Crystal  Space group  Method  Bulk modulus [GPa]
GaBNP  P3m1  PBE  155